1. amorphous hydrogenated silicon carbonitride (a-SiCN:H) containing 39 at.% hydrogen (Si$_{36}$N$_{22}$C$_{28}$H$_{54}$ model), reaction Si-C + H2O → Si-OH + H-C of one molecule with one Si-C bond, at one 1.89 Å Si–C bond selected for a low-energy product, attacked Si coordinated by 1 H, 1 N and 2 C, leaving C by 1 H and 3 Si at 90°, 110° and 146° to that bond: r2SCAN+rVV10 (remark: not checked against measurements; the glass is a bond-switching model) pre-reactive complex energy relative to the separated reactants (free molecule and empty glass) -0.42 eV